YRhO3 (Cmcm) (temperature: 300) was studied in Boltzmann equation in PET-MAD, on a structure that the potential relaxed and DFT didn't, where its wave-like tunneling fraction of κL at room temperature from the Boltzmann transport equation with a machine learning potential equals 1.28 %, its four-phonon scattering rate normalized to the total rate for heat-carrying phonons at room temperature (BTE with MLP force constants) equals 3.6 %, its Λ at κ_cum/κL = 0.5 (MLP-based phonon BTE, 300 K) equals 42.8 nm, its a-axis lattice thermal conductivity at room temperature (BTE, machine-learned potential) equals 31.15 W m-1 K-1, its lattice thermal conductivity along the b axis at room temperature from the Boltzmann transport equation with a machine-learning potential equals 17.33 W m-1 K-1 and its phonon thermal conductivity along the c axis at room temperature from the BTE with an ML potential equals 23.71 W m-1 K-1.
the gallium aluminum nitride GaAl3N4 (I-42m, No. 121) (temperature: 300) was studied in Boltzmann equation in PET-MAD, on a structure that the potential relaxed and DFT didn't, where its wave-like tunneling fraction of κL at room temperature from the Boltzmann transport equation with a machine learning potential equals 0.25 %, its four-phonon scattering rate normalized to the total rate for heat-carrying phonons at room temperature (BTE with MLP force constants) equals 1.5 %, its Λ at κ_cum/κL = 0.5 (MLP-based phonon BTE, 300 K) equals 244.3 nm, its a-axis lattice thermal conductivity at room temperature (BTE, machine-learned potential) equals 103.26 W m-1 K-1, its lattice thermal conductivity along the b axis at room temperature from the Boltzmann transport equation with a machine-learning potential equals 103.26 W m-1 K-1 and its phonon thermal conductivity along the c axis at room temperature from the BTE with an ML potential equals 94.04 W m-1 K-1.
Ag2ZnSiTe4 (I-4) (temperature: 300) was studied in Boltzmann equation in PET-OMat, on a structure that the potential relaxed and DFT didn't, where its wave-like tunneling fraction of κL at room temperature from the Boltzmann transport equation with a machine learning potential equals 8.39 %, its four-phonon scattering rate normalized to the total rate for heat-carrying phonons at room temperature (BTE with MLP force constants) equals 21.4 %, its Λ at κ_cum/κL = 0.5 (MLP-based phonon BTE, 300 K) equals 69.5 nm, its a-axis lattice thermal conductivity at room temperature (BTE, machine-learned potential) equals 1.04 W m-1 K-1, its lattice thermal conductivity along the b axis at room temperature from the Boltzmann transport equation with a machine-learning potential equals 1.04 W m-1 K-1 and its phonon thermal conductivity along the c axis at room temperature from the BTE with an ML potential equals 1.03 W m-1 K-1.
Within Boltzmann equation in PET-MAD, on a structure that the potential relaxed and DFT didn't, Cs3Ag2CuSi3Te9 (P2_13, No. 198) (temperature: 300) is found to have a wave-like tunneling fraction of κL at room temperature from the Boltzmann transport equation with a machine learning potential of 74.26 %, a four-phonon scattering rate normalized to the total rate for heat-carrying phonons at room temperature (BTE with MLP force constants) of 10.3 %, a Λ at κ_cum/κL = 0.5 (MLP-based phonon BTE, 300 K) of 6.8 nm, an a-axis lattice thermal conductivity at room temperature (BTE, machine-learned potential) of 0.16 W m-1 K-1, a lattice thermal conductivity along the b axis at room temperature from the Boltzmann transport equation with a machine-learning potential of 0.16 W m-1 K-1 and a phonon thermal conductivity along the c axis at room temperature from the BTE with an ML potential of 0.16 W m-1 K-1.
LaFeGe2O7 (P2_1/c, No. 14) (temperature: 300) was studied in Boltzmann equation in PET-OMat, on a structure that the potential relaxed and DFT didn't, where its wave-like tunneling fraction of κL at room temperature from the Boltzmann transport equation with a machine learning potential equals 12.75 %, its four-phonon scattering rate normalized to the total rate for heat-carrying phonons at room temperature (BTE with MLP force constants) equals 4.6 %, its Λ at κ_cum/κL = 0.5 (MLP-based phonon BTE, 300 K) equals 34.2 nm, its a-axis lattice thermal conductivity at room temperature (BTE, machine-learned potential) equals 3.18 W m-1 K-1, its lattice thermal conductivity along the b axis at room temperature from the Boltzmann transport equation with a machine-learning potential equals 4.56 W m-1 K-1 and its phonon thermal conductivity along the c axis at room temperature from the BTE with an ML potential equals 3.29 W m-1 K-1.
Sr2CaBi2 (Pnma) (temperature: 300) was studied in Boltzmann equation in PET-MAD, on a structure that the potential relaxed and DFT didn't, where its wave-like tunneling fraction of κL at room temperature from the Boltzmann transport equation with a machine learning potential equals 20.00 %, its four-phonon scattering rate normalized to the total rate for heat-carrying phonons at room temperature (BTE with MLP force constants) equals 10.0 %, its Λ at κ_cum/κL = 0.5 (MLP-based phonon BTE, 300 K) equals 11.9 nm, its a-axis lattice thermal conductivity at room temperature (BTE, machine-learned potential) equals 0.57 W m-1 K-1, its lattice thermal conductivity along the b axis at room temperature from the Boltzmann transport equation with a machine-learning potential equals 0.90 W m-1 K-1 and its phonon thermal conductivity along the c axis at room temperature from the BTE with an ML potential equals 0.50 W m-1 K-1.
the lanthanum zirconium sulfide La2ZrS5 (Pnma, No. 62) (temperature: 300) was studied in Boltzmann equation in PET-MAD, on a structure that the potential relaxed and DFT didn't, where its wave-like tunneling fraction of κL at room temperature from the Boltzmann transport equation with a machine learning potential equals 15.00 %, its four-phonon scattering rate normalized to the total rate for heat-carrying phonons at room temperature (BTE with MLP force constants) equals 7.0 %, its Λ at κ_cum/κL = 0.5 (MLP-based phonon BTE, 300 K) equals 27.5 nm, its a-axis lattice thermal conductivity at room temperature (BTE, machine-learned potential) equals 1.42 W m-1 K-1, its lattice thermal conductivity along the b axis at room temperature from the Boltzmann transport equation with a machine-learning potential equals 2.55 W m-1 K-1 and its phonon thermal conductivity along the c axis at room temperature from the BTE with an ML potential equals 1.88 W m-1 K-1.
CaCuO2 (P4/mmm) (temperature: 300) was studied in Boltzmann equation in PET-OMat, on a structure that the potential relaxed and DFT didn't, where its wave-like tunneling fraction of κL at room temperature from the Boltzmann transport equation with a machine learning potential equals 5.21 %, its four-phonon scattering rate normalized to the total rate for heat-carrying phonons at room temperature (BTE with MLP force constants) equals 17.3 %, its Λ at κ_cum/κL = 0.5 (MLP-based phonon BTE, 300 K) equals 8.2 nm, its a-axis lattice thermal conductivity at room temperature (BTE, machine-learned potential) equals 8.25 W m-1 K-1, its lattice thermal conductivity along the b axis at room temperature from the Boltzmann transport equation with a machine-learning potential equals 8.25 W m-1 K-1 and its phonon thermal conductivity along the c axis at room temperature from the BTE with an ML potential equals 4.15 W m-1 K-1.
Within Boltzmann equation in PET-MAD, on a structure that the potential relaxed and DFT didn't, LiCuF4 (C2/m) (temperature: 300) is found to have a wave-like tunneling fraction of κL at room temperature from the Boltzmann transport equation with a machine learning potential of 6.45 %, a four-phonon scattering rate normalized to the total rate for heat-carrying phonons at room temperature (BTE with MLP force constants) of 18.7 %, a Λ at κ_cum/κL = 0.5 (MLP-based phonon BTE, 300 K) of 7.6 nm, an a-axis lattice thermal conductivity at room temperature (BTE, machine-learned potential) of 2.50 W m-1 K-1, a lattice thermal conductivity along the b axis at room temperature from the Boltzmann transport equation with a machine-learning potential of 3.97 W m-1 K-1 and a phonon thermal conductivity along the c axis at room temperature from the BTE with an ML potential of 3.33 W m-1 K-1.
Within Boltzmann equation in PET-MAD, on a structure that the potential relaxed and DFT didn't, the zinc rhodium oxide ZnRh2O4 (Fd-3m, No. 227) (temperature: 300) is found to have a wave-like tunneling fraction of κL at room temperature from the Boltzmann transport equation with a machine learning potential of 1.04 %, a four-phonon scattering rate normalized to the total rate for heat-carrying phonons at room temperature (BTE with MLP force constants) of 6.8 %, a Λ at κ_cum/κL = 0.5 (MLP-based phonon BTE, 300 K) of 146.1 nm, an a-axis lattice thermal conductivity at room temperature (BTE, machine-learned potential) of 46.03 W m-1 K-1, a lattice thermal conductivity along the b axis at room temperature from the Boltzmann transport equation with a machine-learning potential of 46.03 W m-1 K-1 and a phonon thermal conductivity along the c axis at room temperature from the BTE with an ML potential of 46.03 W m-1 K-1.
Within Boltzmann equation in PET-OMat, on a structure that the potential relaxed and DFT didn't, the strontium neodymium beryllium oxide SrNd2BeO5 (I4/mcm, No. 140) (temperature: 300) is found to have a wave-like tunneling fraction of κL at room temperature from the Boltzmann transport equation with a machine learning potential of 18.85 %, a four-phonon scattering rate normalized to the total rate for heat-carrying phonons at room temperature (BTE with MLP force constants) of 18.2 %, a Λ at κ_cum/κL = 0.5 (MLP-based phonon BTE, 300 K) of 4.3 nm, an a-axis lattice thermal conductivity at room temperature (BTE, machine-learned potential) of 2.70 W m-1 K-1, a lattice thermal conductivity along the b axis at room temperature from the Boltzmann transport equation with a machine-learning potential of 2.70 W m-1 K-1 and a phonon thermal conductivity along the c axis at room temperature from the BTE with an ML potential of 3.05 W m-1 K-1.
CdGaPTe (R3m, No. 160) (temperature: 300) was studied in Boltzmann equation in PET-MAD, on a structure that the potential relaxed and DFT didn't, where its wave-like tunneling fraction of κL at room temperature from the Boltzmann transport equation with a machine learning potential equals 0.74 %, its four-phonon scattering rate normalized to the total rate for heat-carrying phonons at room temperature (BTE with MLP force constants) equals 16.5 %, its Λ at κ_cum/κL = 0.5 (MLP-based phonon BTE, 300 K) equals 67.4 nm, its a-axis lattice thermal conductivity at room temperature (BTE, machine-learned potential) equals 6.88 W m-1 K-1, its lattice thermal conductivity along the b axis at room temperature from the Boltzmann transport equation with a machine-learning potential equals 6.88 W m-1 K-1 and its phonon thermal conductivity along the c axis at room temperature from the BTE with an ML potential equals 3.47 W m-1 K-1.
Within Boltzmann equation in PET-MAD, on a structure that the potential relaxed and DFT didn't, the cesium thallium bismuth telluride Cs2TlBiTe3 (P2_13, No. 198) (temperature: 300) is found to have a wave-like tunneling fraction of κL at room temperature from the Boltzmann transport equation with a machine learning potential of 37.57 %, a four-phonon scattering rate normalized to the total rate for heat-carrying phonons at room temperature (BTE with MLP force constants) of 13.2 %, a Λ at κ_cum/κL = 0.5 (MLP-based phonon BTE, 300 K) of 6.5 nm, an a-axis lattice thermal conductivity at room temperature (BTE, machine-learned potential) of 0.25 W m-1 K-1, a lattice thermal conductivity along the b axis at room temperature from the Boltzmann transport equation with a machine-learning potential of 0.25 W m-1 K-1 and a phonon thermal conductivity along the c axis at room temperature from the BTE with an ML potential of 0.25 W m-1 K-1.
the cadmium zinc oxide CdZn4O5 (P-4m2, No. 115) (temperature: 300) was studied in Boltzmann equation in PET-MAD, on a structure that the potential relaxed and DFT didn't, where its wave-like tunneling fraction of κL at room temperature from the Boltzmann transport equation with a machine learning potential equals 2.29 %, its four-phonon scattering rate normalized to the total rate for heat-carrying phonons at room temperature (BTE with MLP force constants) equals 10.4 %, its Λ at κ_cum/κL = 0.5 (MLP-based phonon BTE, 300 K) equals 34.5 nm, its a-axis lattice thermal conductivity at room temperature (BTE, machine-learned potential) equals 20.88 W m-1 K-1, its lattice thermal conductivity along the b axis at room temperature from the Boltzmann transport equation with a machine-learning potential equals 20.88 W m-1 K-1 and its phonon thermal conductivity along the c axis at room temperature from the BTE with an ML potential equals 9.79 W m-1 K-1.
the barium scandium tantalum oxide Ba2ScTaO6 (Fm-3m, No. 225) (temperature: 300) was studied in Boltzmann equation in PET-MAD, on a structure that the potential relaxed and DFT didn't, where its wave-like tunneling fraction of κL at room temperature from the Boltzmann transport equation with a machine learning potential equals 4.88 %, its four-phonon scattering rate normalized to the total rate for heat-carrying phonons at room temperature (BTE with MLP force constants) equals 11.1 %, its Λ at κ_cum/κL = 0.5 (MLP-based phonon BTE, 300 K) equals 16.4 nm, its a-axis lattice thermal conductivity at room temperature (BTE, machine-learned potential) equals 7.68 W m-1 K-1, its lattice thermal conductivity along the b axis at room temperature from the Boltzmann transport equation with a machine-learning potential equals 7.68 W m-1 K-1 and its phonon thermal conductivity along the c axis at room temperature from the BTE with an ML potential equals 7.68 W m-1 K-1.
Within Boltzmann equation in PET-MAD, on a structure that the potential relaxed and DFT didn't, KBa4Mg2Re2H15 (P-3m1, No. 164) (temperature: 300) is found to have a wave-like tunneling fraction of κL at room temperature from the Boltzmann transport equation with a machine learning potential of 7.40 %, a four-phonon scattering rate normalized to the total rate for heat-carrying phonons at room temperature (BTE with MLP force constants) of 10.2 %, a Λ at κ_cum/κL = 0.5 (MLP-based phonon BTE, 300 K) of 20.6 nm, an a-axis lattice thermal conductivity at room temperature (BTE, machine-learned potential) of 2.71 W m-1 K-1, a lattice thermal conductivity along the b axis at room temperature from the Boltzmann transport equation with a machine-learning potential of 2.71 W m-1 K-1 and a phonon thermal conductivity along the c axis at room temperature from the BTE with an ML potential of 1.82 W m-1 K-1.